{"compound": "Ca5MgGe2O2", "space_group": "Imm2", "method": "SG4", "remark": "doubtful: the cell and its end members may not have kept one structure", "mixing enthalpy with respect to Imma Ca3GeO and Imma Mg3GeO [meV atom⁻¹]": 11.90}